bare Cu(111) against SiOCH (modelled by methylated amorphous SiO2 with 2.8 Si-CH3 and 1.4 OH per nm²), initial uptake of RuO4 after the inhibitor methanethiol (100 Pa; a full layer wherever it stays), precursor pressure at the surface 10 Pa
functional: transition-state theory on rev-vdW-DF2//r2SCAN+rVV10 (no better than guessing on published processes)
remark: this method missed its lab check on sticking probabilities; first steps on ideal surfaces, not a film's selectivity; one patch of a glass that a learned potential made; the limits are for a further step that takes 1 s or no time; the slab may have a lower form; this approach missed its lab check on selectivity
lower limit of log10 of the uptake rate on Cu(111) over that on SiOCH (150 °C): 11.0
upper limit of log10 of the uptake rate on Cu(111) over that on SiOCH (150 °C): 13.7